DFT results

formula	space group	system	theory	E_vac − E_VBM [eV]
AgGaSSe(010) slab	#9	12.3 Å thick layer	DFT-PBEsol	5.75
BiSb3Te6	Pm	sheet, 2 layers	LAK	4.63